DFT results

Ni7PdAl4 in Pm, monoclinic; DFT (LDA); electronic DOS in a window of about ±0.4 eV centered on the Fermi energy 0.577 states/eV per atom
Hf3TiC2S2 in P-6m2, hexagonal; DFT (LDA); electronic DOS in a window of about ±0.4 eV centered on the Fermi energy 0.236 states/eV per atom
CrGa in I-4m2; TASK; electronic DOS in a window of about ±0.4 eV centered on the Fermi energy 0.349 states/eV per atom; highest spin moment of any atom 3.621 Bohr magnetons
Sr8CuN4 in R-3m; DFT (LDA); electronic DOS in a window of about ±0.4 eV centered on the Fermi energy 0.275 states/eV per atom
TaWS5 in C2/c, monoclinic, external pressure of 1.5 GPa; DFT-PBEsol; electronic DOS in a window of about ±0.4 eV centered on the Fermi energy 0.531 states/eV per atom
TaZrC2 in C2/m, monoclinic; DFT-PBEsol; electronic DOS in a window of about ±0.4 eV centered on the Fermi energy 0.280 states/eV per atom
Nb2WSi3C6 in P3m1; DFT-HSE06; electronic DOS in a window of about ±0.4 eV centered on the Fermi energy 0.276 states/eV per atom
Mg2HgO3 in P2/m, monoclinic; DFT-PBEsol; electronic DOS in a window of about ±0.4 eV centered on the Fermi energy 0.144 states/eV per atom
Lu3Si in Pm-3m, cubic; DFT (LDA); electronic DOS in a window of about ±0.4 eV centered on the Fermi energy 0.974 states/eV per atom
Ag4In3SbO4S4 in I4mm, tetragonal; TM; electronic DOS in a window of about ±0.4 eV centered on the Fermi energy 0.248 states/eV per atom
Ta3TiMn8W4 in Pm-3m; DFT-PBEsol; electronic DOS in a window of about ±0.4 eV centered on the Fermi energy 0.990 states/eV per atom
Y2MnPt9 in I4/mmm, on the lattice of Sc2MnPt9; DFT-PBEsol; electronic DOS in a window of about ±0.4 eV centered on the Fermi energy 0.726 states/eV per atom; DOS spin polarization near EF 21.33 %; highest spin moment of any atom 3.746 Bohr magnetons
TaWS2Te2 in P3m1, trigonal, -1.2% biaxial strain parallel to (0001); r2SCAN+D3(BJ) (remark: doubtful: the average over energy may be far from the value at the Fermi level itself, and can even change the other way); electronic DOS in a window of about ±0.4 eV centered on the Fermi energy 0.486 states/eV per atom
Ta11W in Cmmm, orthorhombic, +1.5% biaxial strain parallel to (001); DFT-r2SCAN; electronic DOS in a window of about ±0.4 eV centered on the Fermi energy 1.186 states/eV per atom; strain energy Es 6.084 meV per atom; mean in-plane normal stress in the tension-positive convention 3.724 GPa
Fe3Mn2Pt4Ni3 in P2/m, monoclinic; DFT-PBEsol (remark: doubtful); electronic DOS in a window of about ±0.4 eV centered on the Fermi energy 1.015 states/eV per atom; DOS spin polarization near EF -7.50 %; highest spin moment of any atom 3.120 Bohr magnetons
Pt12Ag3Sn in P4/mmm, tetragonal, lattice fixed to that of Ni12Ag3Sn; optB88-vdW; electronic DOS in a window of about ±0.4 eV centered on the Fermi energy 0.550 states/eV per atom